Computed values

According to GGA-PBE, Zr3Si3N8 (P-6, no. 174) has an electron effective mass of 0.45 electron masses. According to Stillinger-Weber (force field), HgZnSe2 (P3m1, no. 156) (38% unlike-species pairs, P3m1 ordering) has a shear modulus (Hill average) of 22.72 GPa, a Young's modulus (Hill average) of 60.42 GPa, an elastic constant C11 of 100.1 GPa, an elastic constant C12 of 47.24 GPa, an elastic constant C13 of 38.64 GPa and an elastic constant C33 of 85.67 GPa.